Simulation summary

According to HISS, trigonal ZrTl2F6 [P-3m1, trigonal] (+2% biaxial strain in the (0001) plane) has a calculated minimum direct band gap of 6.736 eV.
According to LDA, trigonal Al2WTi3 [P-3m1, trigonal] has a cell volume per atom of 15.2 Å3/atom.
According to LDA, tetragonal GeSi2 [I-4m2, tetragonal] (-2% biaxial strain in the (001) plane) has a calculated band gap Eg of 0.24 eV.
In the lab, unstrained CaO (NaCl type, Fm-3m) shows a static permittivity of 11.8. At the PBEsol level, rock-salt CaO [Fm-3m, cubic] (+1.6% uniaxial strain along [110], other dimensions held) shows a static εr of 16.2.
According to r²SCAN, hexagonal WZnN2 [P6_3/mmc, hexagonal] (-1.5% biaxial strain in the (10-10) plane) has an energy difference ΔE with respect to the unstrained lattice of 8.487 meV per atom and a ⟨σ∥⟩ (tension positive) of -9.340 GPa.
At the r²SCAN level, hexagonal In3Ti4 [P6/mmm, hexagonal] shows a mass per unit volume of 6.690 g/cc, a mean nearest-neighbor separation of 2.683 Å, a lattice constant a of 5.520 Å, a unit-cell edge length c of 5.041 Å and a mean bond length between the In site and its 12 nearest neighbours of 2.943 Å.
At the HSE06 level, orthorhombic Bi4Se3O4 [Amm2, orthorhombic] (-1.2% biaxial strain in the (010) plane) shows a calculated band gap Eg of 1.25 eV.
According to Stillinger-Weber (force field), monoclinic ordered Zn0.5Cd0.5Se0.75Te0.25 [Pm, monoclinic] has a minimum optical phonon frequency ω_min at the Γ point (imaginary modes negative) of 67.14 1/cm.